Computed values

| Formula | Symmetry | System | Functional | Vacuum work function [eV] |
|---|---|---|---|---|
| TiPt8 | - | (100) film, about 8 Å thick, with Pd for the outermost Pt | r2SCAN | 4.66 |
| orthorhombic CuAuBa₂ (010) | Amm2 | 9.1 Å film | r2SCAN | 2.67 |
| PdIn | P213 | (001) surface, 7.8 Å film | TM | 4.38 |
| hexagonal InPt₃ (0001) | P6₃/mmc | 11.5 Å film | PBEsol | 5.17 |